BaCdOSe [No. 186] (-0.75% biaxial strain parallel to (0001)) was studied in r2SCAN meta-GGA, where its energy relative to the unstrained cell equals 0.827 meV/atom and its mean in-plane stress, positive in tension equals -0.704 GPa.
Within PET-OMat-S (machine-learned potential), inverse Heusler Fe2CoSi [No. 216] (+1.5% (001) biaxial strain, out-of-plane dimension fixed) is found to have an energy relative to the unstrained cell of 7.393 meV/atom and a mean in-plane stress, positive in tension of 6.850 GPa.
BaIn2 [No. 74] (+0.75% biaxial strain parallel to (001)) was studied in MACE-MPA-0 (machine-learned potential), where its energy relative to the unstrained cell equals 0.486 meV/atom and its mean in-plane stress, positive in tension equals 0.317 GPa.
Within GGA-PBEsol, ordered MgS0.4Te0.6 [No. 119] (shear strain of +5.4% between the [110] and [001] directions) is found to have an energy relative to the unstrained cell of 4.641 meV/atom and a shear stress of 0.975 GPa.
Cu2HgSiSTe2Se [No. 8] (shear strain of +1.2% between the [001] and [010] directions) was studied in r2SCAN meta-GGA, where its energy relative to the unstrained cell equals 0.297 meV/atom and its shear stress equals 0.324 GPa.
Within rSCAN, AlN [R3m] (+0.8% uniaxial strain along [0001]) is found to have an energy relative to the unstrained cell of 0.894 meV/atom and a uniaxial stress, positive in tension of 3.370 GPa.
MgZnO2 [R3m] (-1.5% biaxial strain in the (0001) plane) was studied in rigid-ion Morse (force field), where its energy relative to the unstrained cell equals 3.962 meV/atom and its mean in-plane stress, positive in tension equals -3.633 GPa.
Rb2LiIrBr6 [No. 164] (+2.4% biaxial strain parallel to (11-20)) was studied in GGA-PBEsol, where its energy relative to the unstrained cell equals 2.440 meV/atom and its mean in-plane stress, positive in tension equals 0.522 GPa.
CaScZn4 [Pmmm] (-1% biaxial strain in the (001) plane) was studied in PET-MAD-S 1.6 (machine-learned potential), where its energy relative to the unstrained cell equals 1.429 meV/atom and its mean in-plane stress, positive in tension equals -1.241 GPa.
Within r2SCAN meta-GGA, rock-salt PbTe (uniaxial strain ∥ [110]: +2.25%) is found to have an energy relative to the unstrained cell of 2.637 meV/atom and a uniaxial stress, positive in tension of 1.082 GPa.
HfSiC2 [No. 156] (uniaxial strain ∥ [0001]: +0.5%) was studied in OFR2, where its energy relative to the unstrained cell equals 0.166 meV/atom and its uniaxial stress, positive in tension equals 0.861 GPa.
InSb-IV [Cmcm] (-1.2% uniaxial strain along [001]) was studied in MACE-MPA-0 (machine-learned potential) (remark: doubtful: it relaxed to a cell whose proportions differ from the given one's by over 8%), where its energy relative to the unstrained cell equals 0.339 meV/atom and its uniaxial stress, positive in tension equals -0.317 GPa.
Ga3PSb2 [No. 156] (shear strain of +1.5% between the [0001] and [11-20] directions) was studied in PET-OMat-S (machine-learned potential), where its energy relative to the unstrained cell equals 0.456 meV/atom and its shear stress equals 0.382 GPa.
sinoite (Si2N2O) (-0.8% biaxial strain parallel to (100)) was studied in OFR2, where its energy relative to the unstrained cell equals 1.414 meV/atom and its mean in-plane stress, positive in tension equals -2.019 GPa.
ordered Rb0.5K2.5P [No. 156] (-0.75% biaxial strain parallel to (0001)) was studied in r2SCAN meta-GGA, where its energy relative to the unstrained cell equals 0.510 meV/atom and its mean in-plane stress, positive in tension equals -0.308 GPa.
Within r2SCAN meta-GGA, ordered Ge0.5Si0.5C [No. 115] (+2.4% biaxial strain parallel to (001)) is found to have an energy relative to the unstrained cell of 15.78 meV/atom and a mean in-plane stress, positive in tension of 9.275 GPa.
Within EAM (force field), TiPtAl [No. 194] (uniaxial strain ∥ [11-20]: +2.4%) is found to have an energy relative to the unstrained cell of 3.025 meV/atom and a uniaxial stress, positive in tension of 2.557 GPa.
wakefieldite (YVO4) (shear strain of +4.5% between the [001] and [100] directions) was studied in r2SCAN meta-GGA, where its energy relative to the unstrained cell equals 4.139 meV/atom and its shear stress equals 2.212 GPa.
Within vdW-DF-C09, cubic Mg2Si (ε = +2% along [111], all other strain components zero) is found to have an energy relative to the unstrained cell of 3.175 meV/atom and a uniaxial stress, positive in tension of 2.228 GPa.
Mg2ZnO3 [I4/mmm] (-2.4% uniaxial strain along [110]) was studied in r2SCAN meta-GGA, where its energy relative to the unstrained cell equals 4.387 meV/atom and its uniaxial stress, positive in tension equals -6.316 GPa.
Within GGA-PBEsol, Bi2O2Se [No. 139] (uniaxial strain ∥ [001]: +1%) is found to have an energy relative to the unstrained cell of 0.504 meV/atom and a uniaxial stress, positive in tension of 1.059 GPa.
BeHgZn2S4 [No. 160] (uniaxial strain ∥ [1-100]: -0.75%) was studied in GGA-PBEsol, where its energy relative to the unstrained cell equals 0.262 meV/atom and its uniaxial stress, positive in tension equals -0.578 GPa.
Within rigid-ion Morse (force field), α-SrSiO3 (+1.2% biaxial strain parallel to (001)) is found to have an energy relative to the unstrained cell of 0.783 meV/atom and a mean in-plane stress, positive in tension of 0.665 GPa.
SrSnO3 [No. 74] (shear strain of +2.25% between the [010] and [100] directions) was studied in rigid-ion Morse (force field), where its energy relative to the unstrained cell equals 1.770 meV/atom and its shear stress equals 1.909 GPa.